Q: What does HSE06 hybrid DFT give for N on O's site with added F near the interface of amorphous HfO2 on amorphous In2O3 (2.3 Å into the amorphous In2O3 from interface 1) (remark: one site in one model; includes a wider rearrangement of the stack; not checked against measurements)?
A: The E_b (positive if bound) vs. interstitial F 5.8 Å into amorphous In2O3, E_F at the conduction band minimum of amorphous In2O3 is 1.81 eV.